Compound & Space group & System & Functional & Remark & Highest zone-center phonon [cm⁻¹] \\
\hline
LiScNiSi & F-43m & -1.2% biaxial strain in the (001) plane & BLYP & doubtful: the differences between the cells may be largely numerical noise or rounding; without LO-TO splitting & 429 \\
rock-salt scandium monoselenide & - & (001) in-plane biaxial strain of +1% & DFT-LDA & without LO-TO splitting & 261 \\
CaAgSeI & R-3m & - & HSE06+D3 & without LO-TO splitting & 238 \\
trigonal Zr$_{3}$NbSi$_{2}$C$_{2}$ & P3m1 & - & DFT (PBEsol) & without LO-TO splitting & 591 \\
rhombohedral Al$_{7}$N$_{4}$Sb$_{3}$ & R3m & - & SevenNet-0 (machine-learned potential) & without LO-TO splitting & 666 \\
L12 Pt$_{3}$In & - & - & DFT (r2SCAN) & without LO-TO splitting & 182 \\
TiCo2Ga & Fm-3m & +3% biaxial strain in the (001) plane & SevenNet-l3i5 (machine-learned potential) & without LO-TO splitting & 196 \\
rhombohedral Sr$_{2}$AsI & R$\bar{3}$m & uniaxial [1$\bar{1}$00] strain of -1.5% & hybrid DFT (HSE06) & without LO-TO splitting & 157 \\
tetragonal RbF$_{2}$ & I4/mmm & - & PET-OMat-S (machine-learned potential) & without LO-TO splitting & 429 \\
cubic LaCu$_{4}$In & F$\bar{4}$3m & (001) in-plane biaxial strain of -2% & DFT (PBEsol) & without LO-TO splitting & 240 \\
trigonal CaTc$_{2}$O$_{8}$ & P$\bar{3}$m1 & - & DFT-LDA & without LO-TO splitting & 956 \\
Zr2Ti2GeSi & P4mm & -1% biaxial strain in the (001) plane & hybrid DFT (HSE06) & without LO-TO splitting & 362 \\